crystal, symmetry, case, method, remark, result, expt.
hydroxylated β-Ga2O3(010) (initially 5.8 terminal and 5.8 bridging OH/nm²) with 0.7 OH/nm² replaced by Br, -, cell area 1.37 nm², r2SCAN+rVV10, from a provisional projection, "avg. ICOHP (Ga–O back bonds, intact), before modification, surface Ga binding 1 added Br -4.88 eV; back-bond strength as mean ICOHP after modification, intact Ga–O bonds of surface Ga bonded to 1 added Br -4.77 eV", -
wurtzite Al0.75Sc0.25N with Mg on 4.17% of the cation sites and Si on 4.17% of the cation sites, -, "stress-free, one quasi-random Al32Sc12Si2Mg2N48 cell", HSE06, -, longitudinal wave velocity along the c axis at constant electric displacement 9.30 km s⁻¹, -
one N atom replacing one O atom in amorphous Ga-Zn oxide (Ga:Zn atomic ratio 5:1), -, "O site, d(Ga–O) = 1.82, 1.84, 1.95 Å in the defect-free cell", DD-PBE0, "a learned potential made the glass; not checked against measurements, and a related check on crystals missed; a single hole may be bound too weakly; one site in one model; may include the glass's own relaxation; includes a lasting rearrangement of the glass", U_eff -0.69 eV, -
"aqueous cleavage of the Zn-O bond of Zn(OH)(H2O)2-OGa(OH)2(H2O) (a cluster model of an oxide of In, Ga, Zn or Sn, such as IGZO or ITO) by F⁻", -, "3 additional explicit water molecules, 1 M etchant, pathway in which the metal first binds the incoming group", LC-ωPBE-D3(BJ)/SMD//B3LYP-D4, "this method missed its lab check; the change with temperature is unreliable; the metal has fewer neighbors than in many solids, so may react far more easily than its film; the metal may hold too few waters; ωB97M-V's barriers on metals are below measured ones; forms with a further bridge, which can be much lower, were left out", decadic logarithm of the Eyring–Polanyi rate per bond in s⁻¹ at 80 °C with etchant at 1 mol dm⁻³ 5.6, -
intergranular diffusion of Ta along the Σ9 (221)[1-10] symmetric tilt boundary in fcc Cu, -, -, RPBE, the same calculation in r2SCAN missed its lab check, E_seg relative to the most stable bulk Cu site (negative = bound) -0.18 eV, -
amorphous TiO2 surface with an OH density of 4.1 nm⁻², -, "H2O adsorbed on a full inhibitor layer of trimethoxy(propyl)silane (bound by Si(nPr)(OMe)3 + H* → SiC5H13O2* + CH4O; 2.0 per nm²), 1.46 nm² slab cell, gas phase at 10 Pa", transition-state theory on r2SCAN+rVV10, this method missed its lab check on layers' densities and losses; one patch of a glass that a learned potential made; the reference surface relaxed to a lower form, "log10(equilibrium coverage) of the molecularly adsorbed species at 250 °C, as a fraction of sites and with reactions neglected -3.7", -
Si-Si bond oxidation step in aqueous H2O2 for SiH2-Si on a (100)-like edge of a ten-atom cage cluster cut from bulk Si and terminated with H, -, "stepwise oxidation mechanism, 3 additional explicit waters, etchant concentration 1 mol/L", LC-ωPBE-D3(BJ)/SMD//B3LYP-D4, "this method missed its lab check; in ωB97M-V/SMD it lies below a neighboring minimum, so is no barrier from that side", G(TS1) − ΣG(isolated reactants) at 25 °C (Si–O bond formation and 2 H transfers) 108.4 kJ mol⁻¹, -
otherwise clean In0.25Ga0.75N(10-10), -, "reaction Mg(C5H5)2(g) + NH2* → NH(MgC5H5)* + C5H6(g) (exchange with a surface group; the two bonds swap partners) at a surface Ga atom, a neighbouring N bears H, 1.39 nm² cell", r2SCAN+rVV10, not checked against measurements; a higher saddle may lie on the way; a lower path may exist; one random arrangement of the alloy; the saddle covers only a later part of the step, "E_a,overall incl. desorption (largest energy increase from any state to a later one) 2.39 eV", -
bare (110) face of tungsten, -, "reaction [C2H6N]* + HfCp2Me2 → Me* + [C2H6N]Hf(C5H5)2Me (HfCp2Me2 = bis(cyclopentadienyl)dimethylhafnium) at a full inhibitor layer of bis(dimethylamino)dimethylsilane (bound by SiMe2(NMe2)2 → SiC4H12N* + C2H6N*; 1.3 per nm²), 1.48 nm² slab cell, gas phase at 10 Pa", transition-state theory on r2SCAN+rVV10, not checked against measurements; with estimated vibrations, "log10 of the net rate per site in s⁻¹ at 150 °C, ignoring competing reactions -18.1; log10 of the net rate per site in s⁻¹ at 250 °C, ignoring competing reactions -15.4; log10 of the net rate per site in s⁻¹ at 350 °C, ignoring competing reactions -13.5", -
conversion of Ir(CH2CHCH2)3(g) + 9 HCOOH(g) into elemental Ir(s) + 18 CO(g) + 33/2 H2(g), -, -, optB88-vdW//rev-vdW-DF2, "this method missed its lab check, putting depositions too far uphill", "ZPE-uncorrected reaction energy (electronic energies only) 19.53 eV; Gibbs reaction energy at 200 °C, all gases at 1 bar each -0.66 eV; Gibbs reaction energy at 300 °C, all gases at 1 bar each -4.00 eV; Gibbs reaction energy at 400 °C, all gases at 1 bar each -7.38 eV", -
5-layer stack of BN in Ab Bc Ab Ba Ac stacking, -, "sites labeled bottom to top, uppercase for anions and lowercase for cations", HSE06 on r2SCAN+rVV10 geometries, not checked against measurements, conduction band minimum at M relative to the top vacuum level -0.876 eV; wavefunction weight on layer 1 from the bottom at the conduction band edge E_c 3 %; wavefunction weight on layer 2 from the bottom at the conduction band edge E_c 27 %; wavefunction weight on layer 3 from the bottom at the conduction band edge E_c 34 %; wavefunction weight on layer 4 from the bottom at the conduction band edge E_c 27 %; wavefunction weight on layer 5 from the bottom at the conduction band edge E_c 9 %, -
"Σ3 (112) symmetric tilt grain boundary about the [1-10] axis in CsCl-type NiAl, with Si substituting for Ni", -, number of solute atoms per unit GB area = 1.24 nm⁻², r²SCAN, not checked against measurements, E_seg at the most stable site vs. the same site type in bulk NiAl (negative if bound) -0.60 eV, -
low-density a-InGaZnO4 (ρ = 4.75 g/cm³), -, "Ga atom (bonded to 4 O; 3.14 Å from the defect) at interstitial H (charge -1; as H on metal; nearest metals In at 1.8 Å, Ga at 2.7 Å, Zn at 2.8 Å, Ga at 3.1 Å and In at 3.3 Å)", r²SCAN, such values missed their lab check; a learned potential made the glass; usually not the lowest form at this charge, ⁷¹Ga quadrupolar coupling constant C_Q -10.8 MHz; asymmetry parameter η of the electric field gradient tensor 0.54, -
"reaction SiF3N(CH3)2(a) → SiF2N(CH3)2(a) + F(a) on PtSi(011), Si termination, b < a < c axis convention", -, -, optB88-vdW//rev-vdW-DF2, the same calculation in rev-vdW-DF2 missed its lab check, E_a from the adsorbed reactant 0.49 eV; TS energy vs. gas-phase reactant -0.40 eV, -
Al2O3 layer on the 4H-SiC(0001) surface, -, O atom (bonded to 2 Al at 1.74 to 1.79 Å with an angle of 114°; 3.1 Å into the amorphous Al2O3 from the interface at the Si face (0001) of 4H-SiC) in a stack, PBEsol ΔSCF on HSE06 geometries, atoms' shifts narrowly missed their lab check; one small model of the interface, "O 1s binding energy shift relative to the average inside the amorphous Al2O3 -1.33 eV; ΔE_B(O 1s, initial state) relative to the amorphous Al2O3 interior mean -0.90 eV; final-state contribution to the O 1s core-level shift relative to the mean line inside the amorphous Al2O3 -0.43 eV", -
amorphous InGaZnO_x (In/Ga/Zn molar ratio 1/3/6), -, nearest metal to an H on metal at an O vacancy holding one H (charge +1), HSE06 on r2SCAN geometries, such values missed their lab check; a learned potential made the glass; some sites include a lasting rearrangement of the glass, site-averaged magnitude of the ⁷¹Ga NMR quadrupolar coupling C_Q (8 such Ga sites) 17.7 MHz; smallest absolute ⁷¹Ga NQCC (C_Q) across 8 sites where that atom is Ga 8.0 MHz; maximum magnitude of C_Q(⁷¹Ga) over 8 such Ga sites 28.8 MHz; std. dev. (1σ) of abs(C_Q) for ⁷¹Ga over 8 sites where the atom is Ga 8.2 MHz, -
hexagonal BaTiS3, P63/mmc, -, r²SCAN, -, lattice parameter along the a axis 6.782 Å; cell length c 5.836 Å, "a = 6.743, c = 5.832 Å (2H-BaNiO3 type)"
gaseous CoI, -, name: cobalt monoiodide, CCSD(T)//ωB97X-D3(BJ), "not checked against measurements; includes a large, rough spin-orbit shift; a ground state's spin is unsure; probably a little low, as the bonds to iodine come out too short", anion vertical electron detachment energy (VEDE) 1.59 eV, -
hexagonal SiC, P63mc, "quadruple Shockley fault with Zhdanov notation (4,4) on (0001), polytype 4H (Ramsdell), Zhdanov stacking sequence running towards the Si face", r²SCAN, not checked against measurements, planar fault energy -3.1 mJ/m², -
Y3Al5O12 garnet, -, "interstitial Cl atom, atoms exchanged with reservoirs of the pure elements", HSE06, a lower state may be missing; not checked against measurements, E_form at the VBM (q = +3) 0.41 eV; E_form at the VBM (q = +1) 2.84 eV, -
amorphous HfO2 surface with an OH density of 6.7 nm⁻², -, "reaction [I]* + HfCp(NMe2)3 → NMe2* + [I]Hf(C5H5)(NMe2)2 (HfCp(NMe2)3 = (cyclopentadienyl)tris(dimethylamido)hafnium) at a full inhibitor layer of iodoethane (bound by EtI → C2H5* + I*; 1.7 per nm²), less one molecule per cell,, 1.19 nm² slab cell, gas phase at 10 Pa", transition-state theory on HSE06-D3(BJ)//r2SCAN+rVV10, not checked against measurements; one patch of a glass that a learned potential made; with estimated vibrations, base-10 logarithm of the unimolecular rate constant from the adsorbed state in s⁻¹ at 250 °C -5.9, -
the gas-phase ion-pair formation e⁻ + ZrF4(NMe3) → ZrF4⁻ + NMe3⁺ + e⁻, -, -, B2GP-PLYP-D3(BJ)//ωB97X-D3(BJ), not checked against measurements, thermodynamic energy threshold E_thr at 0 K 8.40 eV, -
beta-Si3N4, P63/m, "Y on Si's site, net spin 1 μB at charge -2 and 0 μB at charge -3, in a metastable form at charge -2", DD-r2SCAN, one charge is never the lowest (negative U), transition level ε(-3/-2) measured from the VBM 5.65 eV; transition level ε(-3/-2) measured down from the CBM 1.30 eV, -
reaction Ru(acac)3* → Ru(CH3C(O)CHC(CH2)O)(acac)2* + H* on Ru(0001) precovered with 7.5 H per nm², -, "1.59 nm² cell, acac: acetylacetonate", harmonic transition-state theory on r2SCAN+rVV10//rev-vdW-DF2, "the same calculation in rev-vdW-DF2 missed its lab check on clean surfaces' barriers; any barrier to entering the layer is left out; may be too fast, as any rise to the separated fragments isn't counted", decadic logarithm of the reactive sticking coefficient at 300 °C in the absence of blocking by the layer 0.0, -